Computed values

Formula; Symmetry; observed; Theory; Remark; ΔE_f [eV atom⁻¹]
monoclinic Bi2CS; Cm; -; AM05; doubtful: it includes the strain energy of another functional's geometry; 0.64
tetragonal Al2ZnO4; I4/mmm; Al2ZnO4 (cubic, Fd-3m): formation enthalpy = -2071.1 kJ/mol (298 K); MACE-MPA-0 (machine-learned potential); -; -1.56
monoclinic Al2Ga5InAs8; Cm; -; PBE+D4; doubtful: it includes the strain energy of another functional's geometry; -0.28
hexagonal MnLiF3; P6322; -; GGA-PBE; not the ground state; -2.58